When La4Zn3Sn (R-3m) is calculated with r²SCAN, the total magnetic moment per atom is 0.00 Bohr magnetons per atom. When Fe8TaHf3 (R3m) is calculated with r²SCAN, the total magnetic moment per atom is 1.23 Bohr magnetons per atom. When MnAg5Cl12 (C2/m) is calculated with r2SCAN+rVV10, the total magnetic moment per atom is 0.00 Bohr magnetons per atom. When Cs2GdScS4 (P-3m1) is calculated with r2SCAN+rVV10, the total magnetic moment per atom is 0.00 Bohr magnetons per atom. We ran r²SCAN on ZrPdF6 (R-3) and found that its total magnetic moment per atom is 0.00 Bohr magnetons per atom. We ran r²SCAN on V2TiSe4 (Fdd2) and found that its total magnetic moment per atom is 0.00 Bohr magnetons per atom. When Cr2GdLiO8 (I-4m2) is calculated with r²SCAN, the total magnetic moment per atom is 0.58 Bohr magnetons per atom. When NbHfO4 (P2_1/c) is calculated with r²SCAN, the total magnetic moment per atom is 0.00 Bohr magnetons per atom. We ran r2SCAN+rVV10 on KNa2PuCl6 (R3) and found that its total magnetic moment per atom is 0.50 Bohr magnetons per atom. We ran r2SCAN+rVV10 on U2MgK2Se6 (C2/m) and found that its total magnetic moment per atom is 0.36 Bohr magnetons per atom. When AmRb3P2S8 (P2_1) is calculated with r2SCAN+rVV10, the total magnetic moment per atom is 0.43 Bohr magnetons per atom. When FeLa3Sb (Pm-3m) is calculated with r2SCAN+rVV10, the total magnetic moment per atom is 0.00 Bohr magnetons per atom. We ran r²SCAN on Al2In5Sc4 (P2/m) and found that its total magnetic moment per atom is 0.00 Bohr magnetons per atom. We ran r²SCAN on Rh2NiBa (R3m) and found that its total magnetic moment per atom is 0.00 Bohr magnetons per atom. We ran r²SCAN on CeCoSnH2 (P63/mmc) and found that its total magnetic moment per atom is 0.00 Bohr magnetons per atom. We ran r²SCAN on Ba2GdPaO6 (C2/m) and found that its total magnetic moment per atom is 0.70 Bohr magnetons per atom. When VZnF6 (C2/m) is calculated with r2SCAN+U, the total magnetic moment per atom is 0.12 Bohr magnetons per atom. We ran r2SCAN+rVV10 on NpSc2Rb2Se6 (C2/m) and found that its total magnetic moment per atom is 0.00 Bohr magnetons per atom. When MnCu3O6 (Cmmm) is calculated with r2SCAN+U, the total magnetic moment per atom is 0.01 Bohr magnetons per atom. When Pt3Co2V (Cmmm) is calculated with r²SCAN, the total magnetic moment per atom is 0.50 Bohr magnetons per atom. We ran r²SCAN on Ir3Co3Mo2 (P-6m2) and found that its total magnetic moment per atom is 0.46 Bohr magnetons per atom. We ran r2SCAN+U on MnSbO4 (Pbcn) and found that its total magnetic moment per atom is 0.67 Bohr magnetons per atom. We ran r²SCAN on Ni10ScY (Pmmm) and found that its total magnetic moment per atom is 0.32 Bohr magnetons per atom. When Ir3Fe5 (Cmmm) is calculated with r²SCAN, the total magnetic moment per atom is 2.31 Bohr magnetons per atom. When Fe4ZrHf2As4 (Pm) is calculated with r²SCAN, the total magnetic moment per atom is 0.00 Bohr magnetons per atom. We ran r²SCAN on Fe3HfSi2 (C2/m) and found that its total magnetic moment per atom is 0.00 Bohr magnetons per atom. When EuGa2(SeO3)4 (P2/m) is calculated with r²SCAN, the total magnetic moment per atom is 0.37 Bohr magnetons per atom. We ran r²SCAN on Ce3Si2 (P4/mbm) and found that its total magnetic moment per atom is 0.21 Bohr magnetons per atom. We ran r²SCAN on Sn5La8Sb (I-4) and found that its total magnetic moment per atom is 0.00 Bohr magnetons per atom. We ran r²SCAN on Ta2VTe4 (C2/m) and found that its total magnetic moment per atom is 0.00 Bohr magnetons per atom. We ran r2SCAN+U on Mn3NbO8 (Cc) and found that its total magnetic moment per atom is 0.00 Bohr magnetons per atom. When Bi3La8Sb3 (C2) is calculated with r2SCAN+rVV10, the total magnetic moment per atom is 0.25 Bohr magnetons per atom.